DFT results

Within DFT (r2SCAN), monoclinic Ho2SiO5 (P21/c, No. 14) is found to have an elastic modulus c11 of 246 GPa, an elastic modulus c12 of 124 GPa, an elastic modulus c13 of 77.8 GPa, an elastic modulus c22 of 259 GPa, an elastic modulus c23 of 124 GPa and an elastic modulus c33 of 251 GPa.
Ba2Ag2Au15 (R-3m) was studied in DFT (r2SCAN), where its formation energy per atom equals -0.32 eV per atom.